Task: estimate the HSE06 on r2SCAN geometries result for a Zn atom (bonded to 4 O; 2.82 Å from the defect) at an O vacancy (charge 0; the missing O was bonded to 1 In, 1 Ga and 1 Zn; nearest metals Ga at 1.6 Å, In at 2.4 Å, Zn at 2.5 Å, Zn at 2.8 Å and In at 3.0 Å) in a-InGaZnO4 model prepared by cooling at 270 K/ps (remark: such values missed their lab check; a learned potential made the glass; it may ionize in a larger cell).
Answer: QCC C_Q for Zn-67 -23.2 MHz